Simulation summary

Within r2SCAN+rVV10, one In atom on free-standing graphene with a divacancy whose 4 rim atoms are alternately substituted by N and O (at the transition state for passing through) is found to have a ΔE<sub>def</sub>(sheet) of 3.70 eV. subsurface interstitial O under the Pt(111) surface (2.1 O atoms/nm², most stable site 2.15 to 4.3 Å deep) was studied in r2SCAN+rVV10 on rescaled rev-vdW-DF2 geometries (remark: the same calculation in rev-vdW-DF2 missed its lab check on pure metals), where its E<sub>abs</sub>(O) relative to gas-phase H<sub>2</sub>O minus H<sub>2</sub> (negative = energetically favorable) equals 3.72 eV and its E<sub>rel</sub> with respect to O_ads equals 2.66 eV. Si at the Σ13 (320)[001] symmetric tilt grain boundary in fcc Cu (one solute atom per 0.69 nm²) was studied in PBEsol (remark: only its sign in r2SCAN was checked against measurements), where its Rice-Wang ΔW<sub>sep</sub> per solute, most favorable free-surface site on either side of the fracture (< 0 embrittling) equals -0.07 eV. An O vacancy (charge +1; the missing O was bonded to 1 In and 3 Zn; nearest metals Zn at 1.9 Å, Zn at 2.5 Å, In at 2.5 Å, Zn at 2.7 Å and Zn at 3.0 Å) in amorphous In-Zn oxide (In:Zn = 1:2) was studied in LAK on r2SCAN geometries (remark: not checked against measurements; a learned potential made the glass; this form is never the stable one in HSE06), where its RMS field spread σ<sub>B</sub> of the whole In, Ga and H EPR hyperfine pattern about its center of gravity equals 174.3 mT, its RMS field spread σ<sub>B</sub> of the whole In, Ga and H EPR hyperfine pattern about its center of gravity (largest single-nucleus contribution excluded) equals 3.9 mT and its spin participation ratio (as a fraction of a cell of about 160 atoms) equals 0.061. calcium and molybdenum co-doped tetragonal-phase HfO<sub>2</sub> (P42/nmc), at 6.25% and 6.25% of cation sites, respectively (stress-free, one quasi-random Hf28Ca2Mo2O64 cell) was studied in r2SCAN+rVV10 (remark: not checked against measurements; the tetragonal cell is distorted, and is tetragonal only on average), where its short lattice constant of the pseudocubic cell equals 5.074 Å, its intermediate pseudocubic lattice parameter equals 5.101 Å and its longest pseudocubic lattice parameter equals 5.164 Å. Within r2SCAN+rVV10, a vacuum-separated HfO<sub>2</sub> (010) slab containing 2 cation planes and constructed from the non-centrosymmetric orthorhombic structure (space group Pca2_1) (polar axis c, in-plane lattice relaxed, with areas as cut, bare) (remark: this method missed its lab check; the film left that phase as it relaxed, and what it became depends on the search) is found to have a Δd_1,2/d<sub>bulk</sub> (cation layers counted from the surface, average of both surfaces) of -10.1 %. Within LAK on r2SCAN geometries, an In atom (neighbours O at 2.11, 2.13, 2.15 and 2.21 Å; nearest metal Zn at 2.98 Å; 2.12 Å from the defect) at an O vacancy (charge +1; the missing O was bonded to 3 In; nearest metals In at 1.9 Å, In at 2.1 Å, In at 2.7 Å, Zn at 3.2 Å and In at 3.6 Å) in a-In–Ga–Zn–O with cation ratio In:Ga:Zn = 3:1:1 (remark: a learned potential made the glass; this form is never the stable one in HSE06) is found to have a s-channel spin population in the atom's projector augmented-wave sphere of 0.055 electrons, a l = 1 projected spin population in the atom's PAW augmentation sphere of 0.074 electrons and an on-site d spin population (PAW sphere) of 0.007 electrons. Within HSE06, Br substituting for O in alpha-quartz O<sub>2</sub>Si in P3<sub>2</sub>21, #154 (net spin 0 μB at charge +1 and 1 μB at charge 0) (remark: one vibration describes it poorly; such values missed their lab check) is found to have a S (q = +1, from the q = 0 geometry) of 61, a ħω_eff, charge state q = +1, along the +1/0 configuration coordinate of 49 meV, a ħω_eff, charge state q = 0, along the +1/0 configuration coordinate of 47 meV and an emission FWHM at 0 K for hole capture in charge state 0 of 0.67 eV. Within r2SCAN, nitrogen substituting for oxygen in amorphous InGaZnO<sub>4</sub> (at an O site originally bonded to Ga at 1.83 Å, Zn at 1.93 Å, Zn at 1.96 Å) (remark: a learned potential made the glass; not checked against measurements, and a related check on crystals missed; a single hole may be bound too weakly; one site in one model; includes a lasting rearrangement of the glass) is found to have an effective correlation energy U_eff of 0.92 eV. F substituting for C in 4H-CSi (4H polytype, charge 0, spin 1/2, on the quasi-cubic site of C, about Cs symmetry, nucleus: F with 1 Si at 1.65 Å, part of the defect, 2.27 Å from the atom with the most spin) was studied in HSE06 (remark: in a test radical the isotropic part was over 25% off the all-electron value), where its ¹⁹F principal hyperfine coupling constant (smallest in magnitude) equals 144 MHz, its middle-magnitude ¹⁹F HFC tensor principal component equals 145 MHz, its largest-magnitude principal value of the ¹⁹F hyperfine tensor equals 192 MHz and its core-polarisation correction to a<sub>iso</sub>(¹⁹F) equals -7.21 MHz. InPd<sub>3</sub> in Pm-3m, #221 (r2SCAN structure) was studied in r2SCAN + spin-orbit coupling, where its ρ₀λ product (constant mean free path approximation) equals 10.2 ×10⁻¹⁶ Ω m². Within r2SCAN+rVV10, the polar Pca2₁ phase of ZrO<sub>2</sub> with 3.12 cat.% Ba and compensating vacancies on 1.56% of O sites ((111) film at -1% biaxial strain, one quasi-random Zr31BaO63 cell) is found to have an average Born effective charge of Ba of 2.87 e, an average Born effective charge of Zr of 5.36 e and an average Born effective charge of O of -2.68 e. Within PBEsol on rescaled r2SCAN geometries, a free-standing 0.47 nm thick (100) film of Mo in Im-3m (3 atomic layers) (remark: not checked against measurements) is found to have an energy per atom relative to the bulk crystal at 0 K of 1.541 eV atom⁻¹ and a (E − E<sub>bulk</sub>)/A at 0 K (A the nominal surface area) of 3.78 J m-2. Within rev-vdW-DF2//r2SCAN+rVV10, the reaction SiH4(g) + Cl* → H* + SiH3Cl(g) (exchange with a surface group; the two bonds swap partners) at a surface Si atom on Cl-passivated Si<sub>0.5</sub>Ge<sub>0.5</sub>(001)-(2×1) strained to the Si lattice constant (−2.0%) (2.36 nm² cell) (remark: not checked against measurements; one random arrangement of the alloy) is found to have a forward reaction barrier from the adsorbed state of 1.42 eV, an E<sub>TS</sub> − E(separated reactants) of 1.30 eV, an activation energy of the reverse reaction starting from the adsorbed products of 1.32 eV and an E<sub>a</sub>,overall incl. desorption (largest energy increase from any state to a later one) of 1.42 eV. Within scalar-relativistic Hartree-Fock, the isolated neutral Se–Au diatomic system (lowest electronic state found, relative to the separate atoms) (remark: not checked against measurements) is found to have an interaction energy at a separation of 1.4 Å of 34.87 eV, an interaction energy at a separation of 1.5 Å of 21.82 eV, an interaction energy at a separation of 1.6 Å of 13.37 eV, an interaction energy at a separation of 1.8 Å of 4.354 eV, an interaction energy at a separation of 2 Å of 0.678 eV and an interaction energy at a separation of 2.2 Å of -0.661 eV. Within RPBE-D3//r2SCAN+rVV10, atomic F adsorbed on GaAs(110), with one OH on each top Ga and one H on each top As (coverage 0.74 per nm²) (remark: not checked against measurements; a self-trapped state could be lower; the gap nearly closes, so it's sensitive to the cell and method; the surface is metastable, as it has a lower form; at best metastable, as a reacted form is lower in r2SCAN+rVV10; a bond of the surface opens) is found to have an adsorption energy, negative when adsorption is favourable of -3.13 eV and an E<sub>ads</sub> (vs. ½ F<sub>2</sub>) of -2.15 eV.